Simulation summary

CH3C(CH)N* → CH3C(C)N* + H* on Mo(321) was studied in optB88-vdW//rev-vdW-DF2 (remark: not checked against measurements), where its reaction energy E_rxn, non-interacting separate adsorbates equals -0.19 eV. Sr on Hf's site in monoclinic HfO2 [P21/c] (net spin 2 μB at charge +2 and 1 μB at charge +1, in a metastable form at charge +2) was studied in r2SCAN (remark: one charge would lose its carrier to a band; depends on the cell's size; the host itself traps this carrier about as well; this method missed its lab check), where its double donor level (2+/+) above E_v equals -0.19 eV and its double donor level (2+/+) below E_c equals 4.77 eV.